Computed values

crystal & space group & system & method & remark & result \\
\hline
tetragonal Al2Au7Zn & #139 & - & RPBE & −0.20 eV on another face & *CO adsorption energy ΔE from RPBE -0.42 eV \\
monoclinic In3Sn & #12 & - & RPBE & relaxed again to a volume 11% larger than its try's & *CO adsorption energy ΔE from RPBE 0.00 eV; *COOH adsorption energy ΔE from RPBE 0.32 eV; ΔE_CO* − ΔE_COOH* calculated with RPBE -0.32 eV \\
orthorhombic MoSiZr & #62 & - & RPBE & −2.57 eV on another face & *CO adsorption energy ΔE from RPBE -1.967 eV \\
Sc5ZrN6 & C2/m & (131) surface & RPBE & - & *CO adsorption energy ΔE from RPBE -0.33 eV \\
WAl & Fd-3m & slab: large & RPBE & - & *CO adsorption energy ΔE from RPBE -1.785 eV \\
orthorhombic BCMo2 & #63 & (0 1 0) surface & RPBE & - & *CO adsorption energy ΔE from RPBE -1.127 eV \\
hexagonal In9Ni2Rb & #191 & (20-21) surface & RPBE & relaxed again to a volume 12% larger than its try's & *CO adsorption energy ΔE from RPBE -1.29 eV \\
trigonal Al2CNV4 & #164 & (10-10) surface & RPBE & - & *CO adsorption energy ΔE from RPBE -1.22 eV \\
orthorhombic AgAs2Sm & #62 & - & RPBE & - & *CO adsorption energy ΔE from RPBE -0.41 eV \\
Fe3AlSi2 & P-3m1 & slab: large & RPBE & - & *CO adsorption energy ΔE from RPBE -1.94 eV \\
LiNi4Cu7 & P-1 & - & RPBE & relaxed again to a volume 8% larger than its try's & *CO adsorption energy ΔE from RPBE -1.60 eV \\
LaPd3O4 & Pm-3n & (211) surface, slab: large & RPBE & - & *CO adsorption energy ΔE from RPBE -1.49 eV \\
tetragonal AlPr2Zn & #123 & - & RPBE & - & *CO adsorption energy ΔE from RPBE -0.91 eV \\
tetragonal CaNi4P3 & #123 & (1 0 2) surface & RPBE & - & *CO adsorption energy ΔE from RPBE -1.11 eV \\
triclinic As25Ga27N2 & #1 & (-1 1 1) surface & RPBE & - & *CO adsorption energy ΔE from RPBE -0.11 eV \\
orthorhombic GePtSc & #62 & (1 0 1) surface & RPBE & - & *CO adsorption energy ΔE from RPBE -0.92 eV; RPBE adsorption energy of F -1.92 eV; RPBE adsorption energy difference (CO minus F) 1.00 eV \\
Zr3ZnN & Cmcm & (130) surface & RPBE & - & *CO adsorption energy ΔE from RPBE -2.385 eV \\
rhombohedral Mo6PbS8 & #148 & (10-11) surface & RPBE & - & *CO adsorption energy ΔE from RPBE -0.97 eV \\
CuIn3As2Se2 & P-4m2 & (001) surface & RPBE & - & *CO adsorption energy ΔE from RPBE -0.33 eV; *COOH adsorption energy ΔE from RPBE 0.80 eV; ΔE_CO* − ΔE_COOH* calculated with RPBE -1.12 eV \\
tetragonal InTe & - & (1 0 0) surface & RPBE & relaxed again to a volume 13% larger than its try's & *CO adsorption energy ΔE from RPBE -0.03 eV; *COOH adsorption energy ΔE from RPBE 1.05 eV; ΔE_CO* − ΔE_COOH* calculated with RPBE -1.08 eV \\
tetragonal CuTaTi & #129 & (0 0 1) surface & RPBE & - & *CO adsorption energy ΔE from RPBE -1.042 eV \\
monoclinic CaNiRa & #11 & (0 0 1) surface & RPBE & - & *CO adsorption energy ΔE from RPBE -0.92 eV \\
orthorhombic B8V3W3 & #25 & (0 0 1) surface, slab: large & RPBE & - & *CO adsorption energy ΔE from RPBE -1.824 eV \\
orthorhombic In3Te & #74 & (0 0 1) surface & RPBE & relaxed again to a c axis 7% longer than its try's & *CO adsorption energy ΔE from RPBE -0.01 eV; *COOH adsorption energy ΔE from RPBE 0.25 eV; ΔE_CO* − ΔE_COOH* calculated with RPBE -0.26 eV \\
orthorhombic B4La2Rh5 & #69 & (0 1 0) surface & RPBE & - & *CO adsorption energy ΔE from RPBE -2.143 eV \\
orthorhombic BaGeNi & #62 & (0 1 0) surface & RPBE & - & *CO adsorption energy ΔE from RPBE -2.05 eV \\
monoclinic Ag2O4SiZn & #7 & (0 1 0) surface, slab: large & RPBE & - & *CO adsorption energy ΔE from RPBE -0.50 eV \\
rhombohedral As6Re4Se3 & #160 & (01-12) surface & RPBE & - & *CO adsorption energy ΔE from RPBE -1.39 eV \\
orthorhombic Pd3SbSn2 & #62 & (0 3 1) surface & RPBE & - & *CO adsorption energy ΔE from RPBE -0.24 eV; *COOH adsorption energy ΔE from RPBE -0.03 eV; ΔE_CO* − ΔE_COOH* calculated with RPBE -0.21 eV \\
orthorhombic La2Rh3Si5 & #72 & - & RPBE & −1.25 eV on another face & *CO adsorption energy ΔE from RPBE -0.842 eV \\
trigonal N4Zr5 & #164 & (10-13) surface & RPBE & - & *CO adsorption energy ΔE from RPBE -2.568 eV \\
ZrPdAl2 & Cmcm & (010) surface & RPBE & - & *CO adsorption energy ΔE from RPBE -1.23 eV \\